Computed values

compound, space group, case, theory, typical nearest-neighbour Ga–Ga separation [angstrom], typical distance d(Ga–Al) to the closest Al atom [angstrom], typical nearest-neighbour Al–Al separation [angstrom]
aluminum, No. 225, "randomly placed Ga atoms on Al sites, defect-to-lattice-site ratio 5.8:100", DFT-PBEsol, 3.63, 2.83, 2.83